## KTi₂OTe₂ [P4/mmm]
r2SCAN meta-GGA results
average volume per atom: 23.8 A^3/atom

## Hg₂Nb₂O₆Se [I4̄2d]
HSE06 hybrid DFT results
computed smallest valence-to-conduction band separation at the same k-point: 3.28 eV
computed energy gap including spin-orbit interaction: 3.17 eV

## delta-TaN [Fm-3m]
r2SCAN meta-GGA results
E_form: -0.96 eV per atom
lab value: TaN (hexagonal): formation enthalpy -251 kJ/mol (298 K)

## CsNbO3 [Amm2]
r2SCAN+rVV10 results
density: 5.38 g cm⁻³
E_hull (compound itself excluded from the hull): 120 meV per atom
cohesion energy: 5.87 eV per atom

## Cs₄HgTeF₄ [P3m1]
rev-vdW-DF2 results
average volume per atom: 29.3 A^3/atom

## La2Rh5B4 [Fmmm]
r2SCAN meta-GGA results
density: 8.85 g cm⁻³
E_hull (compound itself excluded from the hull): -18 meV per atom
cohesion energy: 6.20 eV per atom
total density of states (TDOS) at E_F: 0.34 per eV per atom

## Sc3HfC2 [R-3m]
r2SCAN meta-GGA results
average volume per atom: 17.2 A^3/atom

## Li3Tl5Sb [P63/mcm]
r2SCAN meta-GGA results
computed band gap E_g: 0.00 eV